First-principles data

Crystal	System	Method	Remark	Result
interstitial O at the asymmetric 104° grain boundary (2 -3 5)/(-1 0 -1) in MnP-type NiSi	site ranked 111 of 156 from the most stable by a learned potential, 0.79 solute atoms per nm²	r2SCAN	may depend on the cell's size	smallest distance between an oxygen atom and any silicon atom 1.73 angstrom; Bader-analysis charge state of the oxygen solute (negative = electrons gained) -1.58 e; volume of the Voronoi polyhedron around the O solute 9.3 Å³
C54 TiSi₂ (131) twin boundary with interstitial oxygen	1.37 solute atoms nm⁻², cell setting with a shortest and c longest	r2SCAN	-	smallest distance between an oxygen atom and any silicon atom 1.77 angstrom; smallest distance between an oxygen atom and any titanium atom 2.06 angstrom; Bader-analysis charge state of the oxygen solute (negative = electrons gained) -1.69 e; GB expansion along the plane normal, referenced to the clean GB 0.09 angstrom